ScInSi2O7 (space group C2), +1% uniaxial strain along [010] by MACE-MPA-0 (machine-learned potential) → strain energy Es 0.526 meV atom⁻¹, σ (uniaxial, tension positive) 1.394 GPa
ordered Al0.75In0.25N (space group Pm-3m, #221), under 6 GPa by HSE06@PBE → calculated VBM–CBM gap 3.47 eV
YSc3O6 (space group R3), +3% biaxial strain in the (11-20) plane by PBE → calculated VBM–CBM gap 4.10 eV
YbCa (space group Pmmn, #59), -0.75% strain applied along the [100] axis by PBEsol → length of lattice vector a 3.765 Å, lattice constant b 5.438 Å, c lattice constant 15.16 Å, ρ 4.560 g/cm³, mean nearest-neighbour distance 3.757 Å, minimum first-shell distance around Ca 3.765 Å
FeLiOF2 (space group C2/c, #15) by r²SCAN → highest spin magnetic moment among all atomic sites 4.200 μB
InSb (space group P-6m2) by PBE → calculated VBM–CBM gap 0.00 eV [measured: InSb (sphalerite, F-43m): band gap = 0.17 eV (300 K, direct)]
MoW2Te2SSe3, 2D slab, biaxial strain ε∥ = +0.75% by PBEsol (remark: doubtful) → conduction band minimum below the vacuum level 3.77 eV
beta-manganese dioxide (space group P42/mnm, #136) by PBEsol (remark: not the ground state) → net magnetization 1.00 μ_B/atom
AgHf2 (space group Fmmm, #69) by PET-OMat-S (machine-learned potential) → average volume per atom 20.7 Å^3/atom
MoTiN2 (space group Cc, #9) by r²SCAN → minimum first-shell distance around N 2.111 Å, largest N–ligand distance in the first coordination shell 2.218 Å
LiMnO2 (space group P-1), -4.5% biaxial strain in the (001) plane by LDA+U → net magnetization 0.00 μ_B/atom
SiTeH2 (space group P4/mmm, #123) by SCAN → average volume per atom 15.4 Å^3/atom